| Crystal | Symmetry | Method | Volume [Å³ per atom] |
|---|---|---|---|
| AgCoSc₄ | #216 | r2SCAN meta-GGA | 19.8 |
| AcAlO₆Os | #149 | r2SCAN meta-GGA | 13.3 |
| Fe₂O₂₄P₆SbTi₃ | #1 | r2SCAN+U | 12.4 |
| CoNiScZn | #216 | r2SCAN meta-GGA | 13.4 |
| Li2FeV(PO4)2(OH)2 | P-1 | r2SCAN+U | 9.8 |
| Ag₅Au₄Sb | #2 | r2SCAN meta-GGA | 18.1 |
| Ga₂Pd₃S₂ | #166 | r2SCAN meta-GGA | 17.1 |
| InPd₂Sn | #59 | r2SCAN meta-GGA | 20.2 |
| BNi₃YZn | #191 | r2SCAN meta-GGA | 12.7 |
| Ba₃CeS₆Zr | #167 | r2SCAN+rVV10 | 27.1 |
| CaPdP | Pmc21 | r2SCAN meta-GGA | 19.8 |
| C₂₂H₂₈N₂O₄ | #2 | r2SCAN+rVV10 | 8.4 |